According to DD-r2SCAN, N on O's site next to a vacancy of O in monoclinic HfO2 (P21/c) (in its lowest form at each charge) (remark: not checked against measurements) has a lowest principal elastic dipole moment at charge +1 and EF = Ev (positive sign: defect expands the lattice) of -3.2 eV, a middle principal elastic dipole moment at charge +1, Fermi level at VBM (sign convention: positive expands the crystal) of 2.4 eV and a maximum principal elastic dipole, charge +1, EF − E_VBM = 0 (positive for expansion) of 3.7 eV.
At the HSE06 level, the B(Si)–N(C) complex in 3C-SiC (F-43m, No. 216) (lowest-energy structure taken separately for each charge) (remark: not checked against measurements) shows a lowest eigenvalue of the elastic dipole tensor in charge state 0 (positive for lattice expansion) of -15.2 eV, a median of the three elastic dipole tensor eigenvalues for the defect with charge 0 (positive when the crystal tends to expand) of -15.2 eV and a highest principal component of the elastic dipole tensor, P_max (charge state 0, positive for expansion of the host) of -0.5 eV.
According to DD-r2SCAN, Si on Al's site next to a vacancy of Al in wurtzite AlN (P63mc) (in its lowest form at each charge) (remark: not checked against measurements) has a lowest eigenvalue of the elastic dipole tensor in charge state 0 (positive for lattice expansion) of -1.1 eV, a median of the three elastic dipole tensor eigenvalues for the defect with charge 0 (positive when the crystal tends to expand) of 0.4 eV and a highest principal component of the elastic dipole tensor, P_max (charge state 0, positive for expansion of the host) of 3.1 eV.
According to HSE06, the In(Si)–F(i) complex in Si-I (lowest-energy structure taken separately for each charge) has a lowest eigenvalue of the elastic dipole tensor in charge state 0 (positive for lattice expansion) of 10.9 eV, a median of the three elastic dipole tensor eigenvalues for the defect with charge 0 (positive when the crystal tends to expand) of 12.1 eV and a highest principal component of the elastic dipole tensor, P_max (charge state 0, positive for expansion of the host) of 20.3 eV.